Simulation summary

At the PBEsol+DMFT at 600 K with a fixed double counting level, full-Heusler Co2MnSi (double counting: fixed, kelvin: 600) shows a spectral weight on magnetic ions normalised to the total at the poorer edge of the DMFT energy gap, assigned 0 if there is no gap or a broad band sets it of 0.0 %.